Computed values

SevenNet-0 (machine-learned potential) gives BaCaZr2O6 in Amm2 an energy relative to the P4/mmm (form 1) structure of -23.96 meV/atom.